Computed values

harmonic transition-state theory on r2SCAN+rVV10//rev-vdW-DF2 run on H loss from adsorbed SiH₃CH₃ to give SiH₂CH₃* and H* on the Ni/Si termination of NiSi(111) after preadsorption of 8.6 CO/nm², 1.16 nm² cell (remark: the same calculation in rev-vdW-DF2 missed its lab check on clean surfaces' barriers; the surface itself rearranges) finished: log10 of the forward rate constant in s⁻¹ at 200 °C = 1.6, log10 of the forward rate constant in s⁻¹ at 300 °C = 3.3, log10 of the forward rate constant in s⁻¹ at 400 °C = 4.4, log10 of the probability of reaction per impinging gas molecule at 300 °C, provided the layer does not block it = -9.1
r2SCAN on r2SCAN+rVV10 geometries run on bare β-Si3N4(0001), surface Si atom (bonded to 4 N; 0.6 Å below the adsorbate-free surface's top heavy atom) beside reacted SF6 (split into F2S (on N) and 4 × F (on Si)), coverage 0.67 per nm² (remark: the surface is metastable, as it has a lower form; other products may be lower) finished: ground-state partial charge on Si from Bader analysis = 2.95 e, atoms-in-molecules (AIM) charge on Si with the core vacancy present and its charge counted = 2.62 e
rev-vdW-DF2 run on SiBr₃I(ads) → SiBr₃(ads) + I(ads) on Si-terminated Mo₅Si₃(110) (remark: DFT didn't follow the whole path) finished: length of the breaking Si-I bond in the transition state = 2.86 Å, rigid-slab imaginary frequency at the first-order saddle point, given as a positive number = 29 1/cm, Bader charge on the adsorbate in the transition state (net) = -0.29 e, zero-point energy correction to the forward activation energy = -0.01 eV
r2SCAN molecular dynamics run on AlN(10-10), with one NH2 on each top Al and one H on each top N, recoil ejection of Al(NH2) from the surface, kick along the outward normal to the group Al(NH2) as a whole, which has 3 Al-N bonds to the surface and whose Al lies 2.49 Å below the highest atom, 0.93 nm² cell at 0 K, one trajectory after a recoil of 17.25 eV finished: magnetisation integrated within the Al(NH₂) group's atomic spheres at t = 62.3 fs = 0.26 Bohr magnetons, magnetisation integrated within the Al(NH₂) group's atomic spheres at t = 78.66 fs = 0.04 Bohr magnetons, magnetisation integrated within the Al(NH₂) group's atomic spheres at t = 94.94 fs = 0.00 Bohr magnetons
HSE06-D3(BJ)//r2SCAN+rVV10 run on hydroxylated rutile SnO₂(110) with 4.7 terminal OH and 4.7 bridging OH per nm², reaction O-H* + O-SnBr3* → (O)2SnBr2* + HBr (later ligand exchange; following O-H* + SnBr4 → O-SnBr3* + HBr; the grafted Sn is bonded to one O and one OH of the surface), 1.29 nm² cell (remark: r2SCAN+rVV10 missed its lab check on barriers; sensitive to the slab's thickness) finished: E_a = 1.17 eV, reverse barrier from the adsorbed products = 0.02 eV, overall reaction barrier, maximum energy rise from any state to a subsequent state, including product desorption = 1.48 eV
B3LYP-D4/C-PCM run on aqueous cleavage of the Ge-O bond of Ge(GeH3)3-OGeH3 (a cluster model of germanium's native oxide) by acid hydrolysis with H3O⁺, 3 further explicit waters, etchant at 1 mol/L, associative path (remark: this method missed its lab check; rough, as its top isn't a saddle) finished: Gibbs free energy increase at 25 °C between the two points that define the ωB97M-V barrier = 31.0 kJ/mol
rev-vdW-DF2 run on the reaction Co(tmeda)Cl2* → Co(CH3N(CH2)CH2CH2N(CH3)CH3)Cl2* + H* on Si-terminated CoSi2(111) precovered with 8.1 H per nm², 1.49 nm² cell, tmeda: tetramethylethylenediamine (remark: the layer has a lower arrangement that the search missed; the barrier may be far too high, as the path may not begin at the reactant's lowest pose) finished: length of the breaking C-H bond in the transition state = 1.76 Å, rigid-slab imaginary frequency at the first-order saddle point, given as a positive number = 438 1/cm, Bader charge on the adsorbate in the transition state (net) = -0.60 e, zero-point energy correction to the forward activation energy = -0.22 eV
r²SCAN run on Os₂Al₃ (I4/mmm), freestanding 0.66-nm-thick (110)-oriented thin film, 3 atomic layers, 300 K, current along [1-1-1] (remark: not checked against measurements) finished: ballistic conductance per width G/W at -0.2 eV relative to the Fermi level = 4.90 G₀/nm, ballistic conductance per width G/W at -0.1 eV relative to the Fermi level = 5.30 G₀/nm, ballistic conductance per width G/W at +0.1 eV relative to the Fermi level = 4.88 G₀/nm, ballistic conductance per width G/W at +0.2 eV relative to the Fermi level = 4.25 G₀/nm
ωB97M-V//ωB97X-D3(BJ) run on gas-phase dissociation Se(NEtMe)2⁺ → Se(NEtMe) + NEtMe⁺ (rearranged) (remark: not checked against measurements; the ion is at best metastable) finished: D(0 K) = -0.18 eV
r2SCAN ΔSCF run on amorphous ternary oxide containing gallium and zinc in a mole ratio of 1 to 1, O atom (of a hydroxyl; neighbours Zn at 1.96 Å (which has 5 O), Zn at 2.08 Å (4 O); H at 0.970 Å; 0.97 Å from the defect) at interstitial H (charge -1; as a hydroxyl; nearest metals Ga at 2.5 Å, Zn at 2.6 Å, Zn at 2.8 Å, Zn at 2.8 Å and Ga at 3.1 Å) (remark: a learned potential made the glass; metals trap two of the electrons; includes a lasting rearrangement of the glass; without the cell's charged background, about 0.2 eV higher per unit of positive charge) finished: O 1s BE shift vs. mean O BE of the defect-free film = 0.03 eV
r²SCAN run on cubic Y₂O₃, complex formed by an Al dopant on an Y site and a F dopant on an O site (Al_Y–F_O), charge 0, C1 symmetry, local vibrational mode: the 2nd highest of 2, mostly of atoms other than the defect's Al and F (remark: its lab check passed, but had no case like this; may lie within the host's longitudinal optical band) finished: harmonic vibrational frequency = 638 1/cm
r2SCAN+rVV10//rev-vdW-DF2 run on the reaction Ru(acac)3* → Ru(acac)2* + acac* on Al-terminated RuAl(100) precovered with 1.9 CH3CH(CH2)CH3 per nm², 1.61 nm² cell, acac: acetylacetonate (remark: the same calculation in rev-vdW-DF2 missed its lab check on clean surfaces' barriers; a lower path may have been missed; no saddle, and the path may rise further) finished: top of the proposed energy profile, referenced to the adsorbed reactant = 0.70 eV
r²SCAN run on Ni₂Al₃ (P3̄m1), Hf dopant on an Al site (Hf_Al), the lowest of the inequivalent sites finished: q_Bader(Hf) = 1.49 e, magnetic moment on the Hf atom = 0 Bohr magnetons, defect relaxation volume = 9.2 Å3, minimum Hf-Ni distance = 2.49 Å, minimum Hf-Al distance = 2.94 Å
PBEsol ΔSCF on r2SCAN+rVV10 geometries run on Ge(100)-(2×1), with one OH and one H on each dimer, and every OH on the same side of the row, surface O atom (bonded to Ge, and to Al of the adsorbate; 0.1 Å above the adsorbate-free surface's top heavy atom) beside the adsorbed product of the step O-H* + AlCl3 → O-AlCl2* + HCl, coverage 0.78 per nm² (remark: its lab check passed, but had no case like this; the product may have lower forms) finished: binding energy E_b of the oxygen 1s level with respect to the vacuum level of the surface without adsorbates (calibrated to one measured line) = 534.74 eV
LAK on r2SCAN geometries run on amorphous InGaZnO_x (In/Ga/Zn molar ratio 1/2/1), Ga atom (with a share of the trapped electrons; neighbours O at 1.90, 1.93, 2.12 and 2.31 Å; nearest metal Ga at 2.70 Å; 1.53 Å from the defect) at an O vacancy (charge 0; the missing O was bonded to 1 In and 2 Ga; nearest metals Ga at 1.5 Å, Ga at 1.6 Å, In at 2.3 Å, Zn at 2.9 Å and Zn at 2.9 Å) (remark: such values missed their lab check; a learned potential made the glass) finished: ⁷¹Ga C_Q = 25.8 MHz, electric-field-gradient (EFG) asymmetry η = 0.31
DFT-LDA run on polar orthorhombic (Pca21) Hf0.5Zr0.5O2 with Ba on 6.25% of the cation sites and Nb on 12.5% of the cation sites, stress-free, one quasi-random Hf13Zr13Nb4Ba2O64 cell, uniform polarization reversal through the tetragonal structure (remark: the same calculation in r2SCAN+rVV10 missed its lab check; real films switch at far lower fields) finished: intrinsic coercive field from the maximum slope of the switching path, forward = 12.9 MV/cm, intrinsic coercive field from the maximum slope of the switching path, backward = 13.3 MV/cm
transition-state theory on RPBE with rev-vdW-DF2's prefactor run on individual Ga adatom on a bare (100)-oriented cubic TaN substrate with structural distortion (remark: the same calculation in r2SCAN+rVV10 missed its lab check on barriers; a soft, vacancy-free slab, unlike the real crystal) finished: adatom hop rate per path along the second-easiest diffusion direction at 25 °C = 170000 s⁻¹, adatom hop rate per path along the second-easiest diffusion direction at 100 °C = 4.2e+06 s⁻¹, adatom hop rate per path along the second-easiest diffusion direction at 250 °C = 1.7e+08 s⁻¹, adatom hop rate per path along the second-easiest diffusion direction at 400 °C = 1.3e+09 s⁻¹
r²SCAN run on Ti substituting for Si at the coincidence interface of C54 TiSi2(001) with N-terminated wurtzite AlN(000-1), substituting on the most open Si site, one antisite atom per 0.79 nm², matched at 4:9 surface cells, rotated by 0.1°, AlN strained by 2.5% and 1.9%, with a the shortest axis and c the longest (remark: not checked against measurements; an idealized interface, with no sites tried inside the AlN) finished: segregation energy E_seg (zero: solute substituting in bulk TiSi₂, negative: bound) = -1.00 eV
r²SCAN run on amorphous ternary oxide containing indium and zinc in a mole ratio of 1 to 1, O atom (neighbours Zn at 1.94 Å (which has 3 O), Zn at 2.00 Å (4 O), In at 2.21 Å (6 O), In at 2.25 Å (6 O); 2.89 Å from the defect) at an O vacancy holding two H (charge 0; as two H on metals; the missing O was bonded to 3 In; nearest metals In at 1.9 Å, In at 2.3 Å, In at 2.4 Å, Zn at 3.2 Å and Zn at 3.3 Å) (remark: not checked against measurements; a learned potential made the glass; includes a lasting rearrangement of the glass; with the core hole its sign may differ) finished: initial-state O 1s binding energy relative to the average for oxygen in the defect-free film = -0.07 eV, O 1s binding energy shift without final-state effects, relative to the same atom in the absence of the defect = -0.55 eV
DD-PBE0 on HSE06 geometries run on monoclinic ZrO₂ (P2₁/c), Sc dopant on a Zr site (Sc_Zr), charge 0, spin 1/2, about C1 symmetry, nucleus: Zr with 7 O at 2.04 to 2.24 Å, 2.17 Å from the atom with the most spin (remark: a lower, rearranged state exists) finished: e²qQ/h (⁹¹Zr) = 10.2 MHz, Voronoi atomic spin population ρ = -0.014 electrons
RPBE on r2SCAN geometries run on an extra V atom in amorphous Ru50Ti50, relaxed from the largest voids, mean over sites (remark: the same calculation in r2SCAN missed its lab check; a learned potential made the glass; other atoms move most in some hops; single hops understate the barrier to diffusion) finished: E_m of the easiest single hop = 1.08 eV
RPBE on rescaled r2SCAN geometries run on Al2Sc (Fd-3m), free-standing 1.83 nm thick (100) film, 19 atomic layers, both faces Al-terminated (remark: this method missed its lab check on elements' work functions) finished: work function Φ = 4.17 eV
HISS run on HfZrO₄ (Pc), O self-interstitial (Oᵢ), net spin 0 μB at charge 0 and 1 μB at charge -1 (remark: a lower electronic state was found; one charge is never the lowest (negative U); the host also self-traps holes; from an extrapolated curve; such barriers missed their lab check, and real ones can be far lower) finished: nonradiative hole capture barrier in the Marcus approximation, charge state -1 before capture = 0.01 eV
r2SCAN molecular dynamics run on H/Cu(111) at a coverage of 4.6 atoms/nm², recoil ejection of CuH from the surface, kick along the outward normal to the group CuH as a whole with ligands that it shared with its neighbours, which has 9 Cu-Cu, 1 Cu-H and 2 H-Cu bonds to the surface and whose Cu lies 0.91 Å below the highest atom, 0.66 nm² cell at 0 K, one trajectory after a recoil of 5.276 eV finished: restoring force on CuH at 136.3 fs = 0.99 eV/Å